According to SCAN, a neutral Li vacancy (6-fold site) in Li₄CdP₂ in R-3m, No. 166 (28 atoms per supercell, pure elements as reference) (remark: doubtful: it includes the strain energy of another functional's geometry) has a defect formation energy of 2.2 eV.
At the r²SCAN+SOC level, a neutral In vacancy (next to 4 In, 7 Mg and 1 Zn) in ordered Mg₀.₈Zn₀.₂In in P-1, No. 2 (30 atoms per supercell, pure elements as reference) (remark: doubtful: it includes the strain energy of another functional's geometry) shows a defect formation energy of 0.7 eV.